Simulation summary

Q: What does HSE06 hybrid DFT give for ZnAl<sub>4</sub>As<sub>4</sub>S in R3m (on the lattice of ZnGa4As4S)?
A: The computed energy band gap is 2.15 eV.

Q: What does mTASK give for AlPS<sub>2</sub>Se<sub>2</sub> in P1?
A: The computed energy band gap is 3.02 eV.

Q: What does AM05 give for TlRbBi<sub>2</sub>S<sub>4</sub> in C2 (on the lattice of CsRbBi2S4)?
A: The computed energy band gap is 1.37 eV.

Q: What does DD-PBE0 give for AlBNP in P3m1?
A: The computed energy band gap is 2.11 eV.

Q: What does r2SCAN meta-GGA give for Ga<sub>5</sub>NSb<sub>4</sub> in Cm?
A: The computed energy band gap is 0.00 eV.

Task: estimate the DFT-LDA result for TiIrCoGe in I-4m2 (+1% uniaxial strain along [001]).
Answer: computed energy band gap 0.00 eV

Task: estimate the GGA-PBEsol result for KAg<sub>2</sub>PSe<sub>4</sub> in I-42m.
Answer: computed energy band gap 0.28 eV

Task: estimate the GGA-PBEsol result for Sr3CaN4H2 in P1.
Answer: computed energy band gap 0.00 eV

Q: What does HSE12 give for SiSe in Cmc2<sub>1</sub>?
A: The computed energy band gap is 1.18 eV.

Q: What does optB88-vdW give for AgAuGe2Se2S4 in Cm?
A: The computed energy band gap is 0.00 eV.

Task: estimate the HSE06 hybrid DFT result for MgCd<sub>2</sub>Hg<sub>2</sub>Se<sub>5</sub> in I-4m2.
Answer: computed energy band gap 0.94 eV

Q: What does GW (G0W0 from r2SCAN) give for Li5PS in P4/mmm?
A: The computed energy band gap is 2.75 eV.

Q: What does HSE06 hybrid DFT give for CuNi<sub>2</sub>Co<sub>3</sub> in P4/mmm (on the lattice of PtNi2Co3) (remark: doubtful: the cell isn't fully relaxed)?
A: The computed energy band gap is 0.00 eV.

Q: What does r2SCAN meta-GGA give for Al1 Ga2 In1 P1 Sb3 in Cm?
A: The computed energy band gap is 0.32 eV.

Task: estimate the HSE06 hybrid DFT result for InGa2AlAs4 in P-42m.
Answer: computed energy band gap 1.29 eV

Task: estimate the MS-B86bl result for Ir<sub>2</sub>Zn<sub>3</sub> in R-3m.
Answer: computed energy band gap 0.00 eV